{"formula": "ScInCrF6 (100) surface", "sg": "C2", "case": "d_slab = 5.8 Å", "xc": "HSE06", "largest spin moment on one atom [μB]": 3.299}
{"formula": "BaRhBiO6", "sg": "P312", "xc": "PBEsol", "largest spin moment on one atom [μB]": 0.902}
{"formula": "Ni3Se4O10Cl2", "sg": "C2/m", "xc": "r2SCAN", "remark": "not the ground state", "largest spin moment on one atom [μB]": 1.678}
{"formula": "calcite-type iron(III) borate", "case": "neutral oxygen monovacancy (VO), supercell size: 40 atoms", "xc": "PBEsol", "remark": "doubtful: the result may have an error that comes from the set-up or the analysis", "largest spin moment on one atom [μB]": 3.546}
{"formula": "KCrSeTe", "sg": "R3m", "case": "(11-20) surface, 7.9 Å film", "xc": "r2SCAN+rVV10", "largest spin moment on one atom [μB]": 3.303}
{"formula": "rhombohedral barium titanium oxide", "sg": "R3m", "case": "sodium dopant on a barium site (NaBa), 1/9 substitution", "xc": "PBEsol", "largest spin moment on one atom [μB]": 0.041}
{"formula": "GdNdO2", "sg": "R-3m", "xc": "PBEsol", "largest spin moment on one atom [μB]": 6.747}
{"formula": "Ni8N (111) surface", "sg": "Fm-3m", "case": "d_slab = 16.4 Å", "xc": "HSE06", "largest spin moment on one atom [μB]": 0.995}